formula & space group & case & functional & remark & result \\
\hline
K$_{6}$InAs$_{3}$ & P2$_{1}$/m & - & PET-OMat-S (machine-learned potential) & - & bulk modulus B 12 GPa \\
CdPtF$_{6}$ & R-3 & neutral cadmium-site vacancy (VCd), 32-atom cell & DFT-HSE06 & - & calculated largest gap near E$_{F}$ 2.774 eV; calculated electronic gap between occupied and empty levels 0.000 eV; net spin magnetization integrated over the cell 2 Bohr magnetons; largest atomic spin magnetic moment 0.257 Bohr magnetons \\
BiSbSe$_{3}$ & R3m & ultrathin sheet, 2 layers & r2SCAN+D3(BJ) & doubtful & VBM depth below vacuum 5.47 eV \\
zinc-blende SiGe & F-43m & - & DFT-r2SCAN & doubtful: it includes the strain energy of another functional's geometry & formation energy from the elements 0.03 eV/atom \\
SiGe$_{2}$N$_{4}$ & P2$_{1}$/m & - & DFT (LDA) & - & mean atomic volume 11.3 A^3/atom \\
Na2Si2Se5 & Cmcm & neutral H interstitial, 36-atom cell, from the pure elements & LAK & doubtful: it includes the strain energy of another functional's geometry & formation energy E$_{f}$ 2.69 eV \\
WMo$_{3}$S$_{6}$Se$_{2}$ & P3m1 & neutral molybdenum-site vacancy (VMo) (site 1 of 3), 36-atom cell, from the pure elements & PBE+D3(BJ) & - & formation energy E$_{f}$ 6.83 eV \\
copper chromium disulfide & R3m & - & AM05 & - & calculated electronic gap between occupied and empty levels 0.034 eV \\